Computed values

the orthorhombic Mg₂Zn₃Ga₄ (110) surface (space group Fmmm, No. 69) (thickness t = 6.6 Å) was studied in r2SCAN meta-GGA (remark: doubtful: the cells may differ in a second way, such as a distortion that only some of them made, so their differences needn't come from the stated change), where its average DOS within approximately ±0.2 eV of the Fermi level equals 0.301 states/eV per atom.